First-principles data

amorphous 2:1:3 indium-gallium-zinc oxide, In atom (bonded to 6 O; to 5 O without the defect; 3.89 Å from the defect) at interstitial H (charge +1; as a hydroxyl; nearest metals Zn at 2.5 Å, Zn at 2.5 Å, Zn at 2.6 Å, In at 2.7 Å and In at 3.2 Å) / HSE06 on r2SCAN geometries (remark: such values missed their lab check, which had only other elements; a learned potential made the glass; includes a lasting rearrangement of the glass) / quadrupole coupling C_Q of ¹¹⁵In: 98 MHz
amorphous 2:1:2 indium-gallium-zinc oxide, In atom (bonded to 5 O; 3.85 Å from the defect) (the higher in coupling of 2 such) at an O vacancy holding one H (charge +1; as H on metal; the missing O was bonded to 2 In and 1 Ga; nearest metals In at 2.0 Å, Ga at 2.0 Å, In at 2.1 Å, Ga at 3.2 Å and Zn at 3.6 Å) / r2SCAN meta-GGA (remark: such values missed their lab check, which had only other elements; a learned potential made the glass; includes a lasting rearrangement of the glass) / quadrupole coupling C_Q of ¹¹⁵In: -148 MHz / field-gradient asymmetry η: 0.29
amorphous In-Ga mixed oxide with a molar In-to-Ga ratio of 2:1, In atom (bonded to 6 O; 3.13 Å from the defect) at interstitial H (charge -1; as a hydroxyl; nearest metals In at 2.5 Å, Ga at 2.7 Å, In at 2.8 Å, In at 2.8 Å and Ga at 2.9 Å) / r2SCAN meta-GGA (remark: such values missed their lab check, which had only other elements; a learned potential made the glass; it may ionize in a larger cell; metals trap two of the electrons, and in HSE06 such forms are almost never as stable as charge +1; includes a lasting rearrangement of the glass) / quadrupole coupling C_Q of ¹¹⁵In: -171 MHz / field-gradient asymmetry η: 0.70
amorphous 3:2:1 indium-gallium-zinc oxide, In atom (bonded to 6 O; 3.85 Å from the defect) at an O vacancy holding one H (charge -1; as H on metal; the missing O was bonded to 1 In, 1 Ga and 1 Zn; nearest metals In at 1.9 Å, Ga at 2.0 Å, Zn at 2.4 Å, In at 2.5 Å and Ga at 3.0 Å) / HSE06 on r2SCAN geometries (remark: such values missed their lab check, which had only other elements; a learned potential made the glass; it may ionize in a larger cell; metals trap two of the electrons, and in HSE06 such forms are almost never as stable as charge +1; includes a lasting rearrangement of the glass) / quadrupole coupling C_Q of ¹¹⁵In: -229 MHz
amorphous In-Zn oxide (In:Zn = 5:1), In atom (bonded to 5 O at 2.09 to 2.39 Å), defect-free, quenched sample 3 / LAK on r2SCAN geometries (remark: such values missed their lab check, which had only other elements; a learned potential made the glass) / quadrupole coupling C_Q of ¹¹⁵In: -97 MHz
amorphous 1:3:2 indium-gallium-zinc oxide, In atom (neighbours O at 2.03, 2.14, 2.16, 2.23 and 2.24 Å; nearest metal Ga at 2.95 Å; 2.18 Å from the defect) at an O vacancy (charge +2; the missing O was bonded to 2 In and 1 Ga; nearest metals In at 2.2 Å, Ga at 2.8 Å, In at 3.0 Å, Zn at 3.2 Å and Ga at 3.3 Å) / r2SCAN meta-GGA (remark: such values missed their lab check, which had only other elements; a learned potential made the glass) / quadrupole coupling C_Q of ¹¹⁵In: 379 MHz / field-gradient asymmetry η: 0.71
amorphous In-Zn mixed oxide with a molar In-to-Zn ratio of 2:1, In atom (bonded to 5 O; 3.74 Å from the defect) at interstitial H (charge -1; as H on metal; nearest metals Zn at 1.9 Å, In at 2.0 Å, Zn at 2.1 Å, Zn at 2.8 Å and In at 3.3 Å) / r2SCAN meta-GGA (remark: such values missed their lab check, which had only other elements; a learned potential made the glass; usually not the lowest form at this charge) / quadrupole coupling C_Q of ¹¹⁵In: 286 MHz / field-gradient asymmetry η: 0.49
amorphous In-Zn mixed oxide with a molar In-to-Zn ratio of 1:1, In atom (bonded to 6 O; 2.92 Å from the defect) at interstitial H (charge +1; as a hydroxyl; nearest metals Zn at 2.2 Å, In at 2.6 Å, In at 2.7 Å, In at 2.7 Å and In at 2.9 Å) / LAK on r2SCAN geometries (remark: such values missed their lab check, which had only other elements; a learned potential made the glass) / quadrupole coupling C_Q of ¹¹⁵In: 182 MHz
a-InGaZnO4 at a low density of 4.75 g/cm³, In atom (bonded to 5 O; 3.41 Å from the defect) at an O vacancy with one H 4.1 Å away (charge +1; as H on metal; the missing O was bonded to 2 Ga and 1 Zn; the metals nearest to the vacant site are Zn at 2.0 Å, Ga at 2.5 Å, Ga at 3.3 Å, In at 3.6 Å and In at 3.7 Å) / LAK on r2SCAN geometries (remark: such values missed their lab check, which had only other elements; a learned potential made the glass; includes a lasting rearrangement of the glass) / quadrupole coupling C_Q of ¹¹⁵In: 251 MHz
amorphous In-Ga mixed oxide with a molar In-to-Ga ratio of 3:1, In atom (bonded to 5 O; 3.26 Å from the defect) at an O vacancy (charge 0; the missing O was bonded to 4 In; nearest metals In at 1.7 Å, In at 2.2 Å, In at 2.4 Å, In at 2.8 Å and In at 3.3 Å) / r2SCAN meta-GGA (remark: such values missed their lab check, which had only other elements; a learned potential made the glass; it may ionize in a larger cell) / quadrupole coupling C_Q of ¹¹⁵In: 165 MHz / field-gradient asymmetry η: 0.42
amorphous In-Ga-Zn oxide (In:Ga:Zn = 5:1:3), In atom (bonded to 5 O; 2.79 Å from the defect) at interstitial H (charge +1; as a hydroxyl; nearest metals Zn at 2.6 Å, In at 2.6 Å, In at 2.7 Å, In at 2.7 Å and In at 2.8 Å) / HSE06 on r2SCAN geometries (remark: such values missed their lab check, which had only other elements; a learned potential made the glass) / quadrupole coupling C_Q of ¹¹⁵In: -193 MHz
amorphous In-Ga-Zn oxide (In:Ga:Zn = 4:1:1), In atom (bonded to 6 O; 3.40 Å from the defect) at interstitial H (charge -1; as H on metal; nearest metals Ga at 1.6 Å, In at 2.0 Å, In at 3.1 Å, In at 3.3 Å and In at 3.4 Å) / HSE06 on r2SCAN geometries (remark: such values missed their lab check, which had only other elements; a learned potential made the glass; usually not the lowest form at this charge; includes a lasting rearrangement of the glass) / quadrupole coupling C_Q of ¹¹⁵In: -358 MHz